According to DFT (r2SCAN), orthorhombic ordered Hg0.5Zn0.5S in Pmc2_1, No. 26 (remark: signs depend on the cell's orientation) has an electronic contribution to the Pockels coefficient r33 of -3.15 pm/V, an electronic contribution to the Pockels coefficient r23 of 1.78 pm/V, an electronic contribution to the Pockels coefficient r51 of 1.14 pm/V, an electronic contribution to the Pockels coefficient r42 of 1.75 pm/V and an electronic contribution to the Pockels coefficient r13 of 1.19 pm/V.
According to r2SCAN+rVV10, orthorhombic MgCl2·H2O in Pnma, No. 62 has a mean on-site interatomic force constant (IFC) for Mg of 119 N/m, a mean on-site interatomic force constant (IFC) for O of 598 N/m, a mean on-site interatomic force constant (IFC) for H of 272 N/m and a mean on-site interatomic force constant (IFC) for Cl of 72 N/m.
At the r2SCAN+rVV10 level, sulvanite-type copper vanadium telluride shows a frequency of the highest phonon mode of 302 cm⁻¹, an average phonon frequency of 149 cm⁻¹, a Debye temperature Θ_D based on the mean phonon frequency ⟨ω⟩ of 287 K, a largest phonon band gap of 98 cm⁻¹, a vibrational energy at 0 K of 27.8 meV atom⁻¹ and a constant-volume specific heat capacity at 298 K of 0.252 J/g·K.
According to DFT (r2SCAN), α-strontium carbodiimide in Pnma, No. 62 has an rms displacement of Sr along the a axis at 298 K of 0.107 Å, an RMS atomic displacement (Sr, b axis, 298 K) of 0.099 Å, an rms vibrational amplitude of strontium in the c direction at 298 K of 0.112 Å, an rms displacement of C along the a axis at 298 K of 0.104 Å, an RMS atomic displacement (C, b axis, 298 K) of 0.104 Å and an rms vibrational amplitude of carbon in the c direction at 298 K of 0.102 Å.
At the r2SCAN+U level, rhombohedral CoSnO3 (cobalt metastannate) in R-3, No. 148 (at 300 K) shows an upper cut-off frequency enclosing 50% of the integrated spectral thermal conductivity κ(ω) of 62 cm⁻¹ and an upper cut-off frequency enclosing 90% of the integrated spectral thermal conductivity κ(ω) of 182 cm⁻¹.
According to HSE06 + spin-orbit coupling, conduction electrons in tetragonal TaN (tantalum mononitride) in I4_1md, No. 109 has a Seebeck coefficient S at T = 300 K and doping concentration 1e+18 cm⁻³ of -520 uV/K, a Seebeck coefficient S at T = 300 K and doping concentration 1e+19 cm⁻³ of -324 uV/K, a Seebeck coefficient S at T = 300 K and doping concentration 1e+20 cm⁻³ of -143 uV/K and a Seebeck coefficient S at T = 300 K and doping concentration 1e+21 cm⁻³ of -58 uV/K.
According to r2SCAN+rVV10, orthorhombic SrCaMgAsP in Cmc2_1, No. 36 (at 600 K) has a 3rd-order/2nd-order force ratio in percent for thermal displacements with classical statistics of 23, a percent 4-phonon contribution to τ⁻¹ of heat-carrying phonons of 17 and a percentage of lattice thermal conductivity from wave-like tunnelling of 12.
At the DFT (r2SCAN) level, SrZnAsO in P-3m1 shows an rms atomic displacement of strontium per Cartesian direction at 298 K of 0.086 Å, an rms atomic displacement of zinc per Cartesian direction at 298 K of 0.095 Å, an rms atomic displacement of arsenic per Cartesian direction at 298 K of 0.086 Å and an rms atomic displacement of oxygen per Cartesian direction at 298 K of 0.092 Å.
According to r2SCAN+rVV10, triclinic CaSb2F12 in P-1, No. 2 has a V/N of 14.2 Å^3/atom.
According to DFT (r2SCAN), the Sn 3d core level of BaCaSn in Pnma (reference: white tin, in space group 141) has an E_B referred to the valence-band maximum (VBM) of 483.66 eV, a core-level shift (CLS) of -1.24 eV, an initial-state component of the XPS chemical shift of -1.59 eV and a final-state contribution to the CLS of 0.35 eV.
At the DFT (r2SCAN) level, EuMoO4 in I41/a (at 600 K) shows a κ_lat (a axis) of 1.9 W/mK, a κ_ph ∥ b of 1.9 W/mK and a κ_L along c of 1.8 W/mK.
According to DFT (r2SCAN), tetragonal Ta4N5 in I4/m, No. 87 (at 300 K) has a median mean free path (MFP) of heat-conducting phonons of 77 nm, a median group velocity v_g of the heat carriers of 2.8 km/s and a median τ of heat-carrying phonons of 27 ps.